[r2SCAN] Sc3HfIn4 in Pmma: enthalpy of formation = -0.44 eV atom⁻¹
[r2SCAN+U] HfV2MoO6 in R3: enthalpy of formation = -2.68 eV atom⁻¹
[r2SCAN] ThPdBeSi2 in I-4m2: enthalpy of formation = -0.70 eV atom⁻¹
[r2SCAN] YMg4Ag in P-62m: enthalpy of formation = -0.16 eV atom⁻¹
[r2SCAN+U] CdMnO2Cl in P2_1/m: enthalpy of formation = -1.62 eV atom⁻¹
[r2SCAN] MnSbS2Cl in C2/m: enthalpy of formation = -0.88 eV atom⁻¹
[r2SCAN+U] In2NpCl6 in P4_2/mnm: enthalpy of formation = -1.59 eV atom⁻¹
[r2SCAN+U] V4O3F9 in P1: enthalpy of formation = -2.96 eV atom⁻¹
[r2SCAN] BaPdZnIn in R3m: enthalpy of formation = -0.53 eV atom⁻¹
[r2SCAN] Li2Ti3S6 in C2/m: enthalpy of formation = -1.61 eV atom⁻¹
[r2SCAN+U] K2CdNp3O12 in P-1: enthalpy of formation = -2.43 eV atom⁻¹
[r2SCAN] MgAuGa3 in P21/m: enthalpy of formation = -0.21 eV atom⁻¹